Q: What does r2SCAN meta-GGA give for a Ni8Pt(1 1 0) slab in I4/mmm, tetragonal (10.6 Å film)?
A: The density of states within about 0.2 eV of the Fermi energy is 1.197 states/eV per atom, the spin polarization ratio near the Fermi energy is -78.29 % and the highest spin moment of any atom is 0.929 μB.

Task: estimate the DFT-LDA result for a Cs_{K} center (next to 7 K and 4 P) in AuK5P2 in P6_3/mmc, hexagonal (1 in 30) (remark: doubtful: it includes the strain energy of another functional's geometry).
Answer: substitution energy E_sub 0.02 eV

Task: estimate the r2SCAN meta-GGA result for a Ni3PtSi4(0 1 0) slab in P2_1/m, monoclinic (5.1 Å film).
Answer: specific surface energy 1.82 J m⁻²

Task: estimate the r2SCAN meta-GGA result for the (010) surface of Rb2TiF5 in Immm (12.6 Å film).
Answer: specific surface energy 0.49 J m⁻²